With PBE+D3, we obtain for fcc Au(001) surface (t$_{film}$ = 10.2 Å) a density of states within about 0.2 eV of the Fermi energy of 0.227 states/eV per atom.
With LDA, we obtain for the (110) surface of CuSn4 (Ccce) (11.1 Å film) a density of states within about 0.2 eV of the Fermi energy of 0.456 states/eV per atom.
Calculations on CuAl$_{3}$(111) surface (Pm$\bar{3}$m, No. 221) (t$_{film}$ = 11.2 Å) with GGA-PBEsol yield a density of states within about 0.2 eV of the Fermi energy of 0.379 states/eV per atom.
Calculations on fcc Ti(110) surface (t$_{film}$ = 17.2 Å) with GGA-PBE yield a density of states within about 0.2 eV of the Fermi energy of 1.605 states/eV per atom.
Calculations on a nanosheet of AgCdSb$_{3}$ (I4mm, No. 107) (2 ML) with GGA-PBE yield a density of states within about 0.2 eV of the Fermi energy of 0.461 states/eV per atom.
Calculations on a (110)-oriented film of CoFe (approx. thickness 10 Å, Pt instead of the outermost Fe) with r²SCAN yield a density of states within about 0.2 eV of the Fermi energy of 0.579 states/eV per atom, a spin polarization ratio near the Fermi energy of -54.53 % and a maximum spin magnetic moment on a single atom of 3.057 Bohr magnetons.
With GGA-PBE, we obtain for a (001)-oriented film of ScS (approx. thickness 8 Å, Sn instead of the outermost Sc) a density of states within about 0.2 eV of the Fermi energy of 0.489 states/eV per atom.
Calculations on hexagonal NbSi$_{2}$(0001) surface (t$_{film}$ = 11.0 Å) with RPBE yield a density of states within about 0.2 eV of the Fermi energy of 0.779 states/eV per atom.
With r²SCAN, we obtain for TiSiGe(001) surface (P2/c, No. 13) (t$_{film}$ = 6.0 Å) a density of states within about 0.2 eV of the Fermi energy of 0.604 states/eV per atom.
Calculations on β-Sn(001) surface (t$_{film}$ = 6.3 Å) with LDA (remark: doubtful) yield a density of states within about 0.2 eV of the Fermi energy of 0.566 states/eV per atom.
Calculations on the (110) surface of TiMoNi4 (C2/m) (5.0 Å film) with r²SCAN yield a density of states within about 0.2 eV of the Fermi energy of 1.152 states/eV per atom.
With rev-vdW-DF2, we obtain for MnP-type PdSi (Pnma) a density of states within about 0.2 eV of the Fermi energy of 0.232 states/eV per atom.